Calculated properties

Within HISS+SOC, Ta3Si4 in I4/mmm is found to have a calculated band gap of 0.00 eV.